DFT results

[a test of r2SCAN's magnetic order (no splitting calculated)] pyrite-type NiSe₂: mean altermagnetic splitting in HSE06 = 0.000 eV